BaNi2Ti2O7 in I4/mmm, no. 139 / MS0 (remark: not the ground state; doubtful: it includes the strain energy of another functional's geometry) / energy of formation: -2.62 eV per atom
In2AlAs3 in Cm, no. 8 / rev-vdW-DF2 / energy of formation: -0.06 eV per atom
KHBr2 in P6_3/mmc, no. 194 / DFT (r2SCAN) / energy of formation: -1.20 eV per atom
TiSi3C4 in Pmm2, no. 25 / MS1 / energy of formation: -0.13 eV per atom
TiAgAl in P63/mmc / DFT (PBEsol) / energy of formation: -0.20 eV per atom
ScInGaAl in Pmmm / AM05 / energy of formation: -0.42 eV per atom
ordered Mo0.5W0.5Se1.5Te0.5 in P3m1, no. 156 / OFR2 (remark: doubtful: it includes the strain energy of another functional's geometry) / energy of formation: -0.54 eV per atom
ordered RbCd0.5Zn0.5F3 in Fm-3m, no. 225 / DFT (r2SCAN) / energy of formation: -2.78 eV per atom
Ti4ZrRh in P4/mmm / PET-OMat-S (machine-learned potential) / energy of formation: -0.27 eV per atom
Sr2Ag2AsPO8 in Amm2, no. 38 / TPSS (remark: doubtful: it includes the strain energy of another functional's geometry) / energy of formation: -1.88 eV per atom
Na2PtI6 in R-3 / DFT (r2SCAN) (remark: doubtful: it includes the strain energy of another functional's geometry) / energy of formation: -0.92 eV per atom
Mg2Lu3In in P-3m1, no. 164 / hybrid DFT (HSE06) / energy of formation: -0.26 eV per atom
BaAl2SnO6 in R-3, no. 148 / DFT (r2SCAN) / energy of formation: -2.81 eV per atom
ScV2B6 in P6/mmm, no. 191 / r²SCAN-L / energy of formation: -0.77 eV per atom
Ga2AlB2N5 in Imm2, no. 44 / rVV10 / energy of formation: -0.73 eV per atom
Cs2BaZn2Se3S in Cm / rev-vdW-DF2 (remark: doubtful: it includes the strain energy of another functional's geometry) / energy of formation: -1.22 eV per atom
Ag4Cd in Immm, no. 71 / DFT (PBEsol) / energy of formation: -0.04 eV per atom
AlLuO3 in P-6m2, no. 187 / r²SCAN+D3(BJ) / energy of formation: -3.16 eV per atom
Sc5RuAl4 in P4/mmm, no. 123 / DFT (PBEsol) / energy of formation: -0.52 eV per atom
ordered Li2S0.5Se0.5 in P4/mmm, no. 123 / MS2 / energy of formation: -1.39 eV per atom
ordered BaGe1.5Sn0.5 in Pmm2, no. 25 / rSCAN (remark: doubtful: it includes the strain energy of another functional's geometry) / energy of formation: -0.52 eV per atom
YZr3N4 in Pm-3m, no. 221 / DFT (PBEsol) / energy of formation: -1.93 eV per atom
ordered Sn0.375Ge0.625 in Cm, no. 8 / hybrid DFT (HSE06) (remark: doubtful: it includes the strain energy of another functional's geometry) / energy of formation: 0.06 eV per atom
Sr2RuInO6 in Fm-3m / hybrid DFT (HSE06) (remark: not the ground state) / energy of formation: -1.98 eV per atom